Calculated properties

Q: What does r2SCAN-D4//ωB97X-D3(BJ) give for the gas-phase oxidative addition IrCl3 + H2 → IrH2Cl3 (remark: the same calculation in ωB97M-V missed its lab check on activation energies; DFT didn't confirm the whole path; strong spin-orbit coupling is left out)?
A: The H(TS) − ΣH(isolated starting reactants) at 298 K for step 2 of 2 on the singlet path is -33.9 kJ mol⁻¹.

Q: What does ωB97M-V//ωB97X-D3(BJ) give for the gas-phase ligand exchange Ir(MeCp)(chd) + AlCl3 → Ir(chd)Cl + Al(MeCp)Cl2 (chd: 1,3-cyclohexadiene) (remark: not checked against measurements)?
A: The H(TS) − ΣH(isolated starting reactants) at 298 K for step 1 of 2 on the singlet path is 15.5 kJ mol⁻¹.

Task: estimate the PBE0-D3(BJ)//ωB97X-D3(BJ) result for the vapor-phase ligand metathesis of Rh(CH2CHCH2)(CO)2 with Si2H6 giving RhH(CO)2 and CH2CHCH2SiH2SiH3 (remark: not checked against measurements; a lower saddle may exist).
Answer: H(TS) − ΣH(isolated starting reactants) at 298 K for step 1 of 2 on the singlet path -7.4 kJ mol⁻¹

Q: What does PBE0-D3(BJ)//ωB97X-D3(BJ) give for the vapor-phase ligand metathesis of TaF5 with Al(CH3)3 giving Ta(CH3)F4 and Al(CH3)2F (remark: not checked against measurements)?
A: The H(TS) − ΣH(isolated starting reactants) at 298 K for step 2 of 2 on the singlet path is -70.9 kJ mol⁻¹.

Task: estimate the PBE0-D3(BJ)//ωB97X-D3(BJ) result for the gas-phase ligand substitution of the iridium acetylacetonate complex Ir(acac)(CO)2 with BCl3 yielding IrCl(CO)2 and BCl2OC(CH3)(CHC(CH3)(O)) (acac: acetylacetonate) (remark: not checked against measurements).
Answer: H(TS) − ΣH(isolated starting reactants) at 298 K for step 2 of 2 on the singlet path -11.9 kJ mol⁻¹

Task: estimate the CCSD(T)//ωB97X-D3(BJ) result for NbCl5 + N2H4 → Nb(NH2NH)Cl4 + HCl (gas-phase protonolysis) (remark: the same calculation in ωB97M-V missed its lab check on activation energies; its basis overbinds saddles with such heavy atoms, so the barrier is probably too low).
Answer: H(TS) − ΣH(isolated starting reactants) at 298 K for step 1 of 2 on the singlet path -17.6 kJ mol⁻¹

Q: What does PBE0-D3(BJ)//ωB97X-D3(BJ) give for the gas-phase oxidative addition Ir(EtCp) + CH4 → IrH(EtCp)(CH3) (remark: the same calculation in ωB97M-V missed its lab check on activation energies; DFT didn't confirm the whole path; strong spin-orbit coupling is left out)?
A: The TS enthalpy at 298 K vs. separated reactants (triplet path, step 2 of 2) is -71.6 kJ mol⁻¹.

Q: What does PW6B95-D3(BJ)//ωB97X-D3(BJ) give for the gas-phase ligand substitution of the iridium acetylacetonate complex Ir(acac)(CO)2 with SiH2Cl2 yielding IrCl(CO)2 and SiH2ClOC(CH3)(CHC(CH3)(O)) (acac: acetylacetonate) (remark: not checked against measurements)?
A: The H(TS) − ΣH(isolated starting reactants) at 298 K for step 2 of 2 on the singlet path is 82.9 kJ mol⁻¹.

Q: What does r2SCAN-D4//ωB97X-D3(BJ) give for the gas-phase silylation Rh(acac)(cod) + Si2H6 → Rh(SiH3)(cod) + SiH3OC(CH3)(CHC(CH3)(O)) (acac: acetylacetonate, cod: 1,5-cyclooctadiene) (remark: not checked against measurements; a far lower saddle may exist)?
A: The H(TS) − ΣH(isolated starting reactants) at 298 K for step 2 of 2 on the singlet path is 41.2 kJ mol⁻¹.

Task: estimate the r2SCAN-D4//ωB97X-D3(BJ) result for the gas-phase ligand exchange Pt(CH3)2(cod) + AlH3 → PtH(CH3)(cod) + AlH2(CH3) (cod: 1,5-cyclooctadiene) (remark: not checked against measurements; one step's saddle wasn't found in DFT).
Answer: H(TS) − ΣH(isolated starting reactants) at 298 K for step 1 of 2 on the singlet path -57.7 kJ mol⁻¹

Q: What does ωB97M-V//ωB97X-D3(BJ) give for the vapor-phase ligand metathesis of SiCl4 with AlH3 giving SiHCl3 and AlH2Cl (remark: not checked against measurements)?
A: The H(TS) − ΣH(isolated starting reactants) at 298 K for step 1 of 2 on the singlet path is 4.4 kJ mol⁻¹.

Task: estimate the r2SCAN-D4//ωB97X-D3(BJ) result for the vapor-phase ligand metathesis of NbBr5 with Al(CH3)3 giving Nb(CH3)Br4 and Al(CH3)2Br (remark: not checked against measurements; one step's saddle wasn't found in DFT).
Answer: H(TS) − ΣH(isolated starting reactants) at 298 K for step 2 of 2 on the singlet path -44.1 kJ mol⁻¹

Task: estimate the r2SCAN-D4//ωB97X-D3(BJ) result for the gas-phase reaction SiCl(CH3)3 + Si(OCH3)(OSiH3)3 → Si(CH3)3(OSi(OSiH3)3) + CH3Cl (second reactant: a molecular model of a methoxy group; surface modeled: silica) (remark: not checked against measurements; one step's saddle wasn't found in DFT).
Answer: H(TS) − ΣH(isolated starting reactants) at 298 K for step 2 of 2 on the singlet path 211.0 kJ mol⁻¹

Q: What does ωB97M-V//ωB97X-D3(BJ) give for the gas-phase ligand exchange Rh(hfac)(CO)2 + AlH3 → RhH(CO)2 + AlH2(hfac) (hfac: hexafluoroacetylacetonate) (remark: not checked against measurements)?
A: The H(TS) − ΣH(isolated starting reactants) at 298 K for step 2 of 2 on the singlet path is -120.0 kJ mol⁻¹.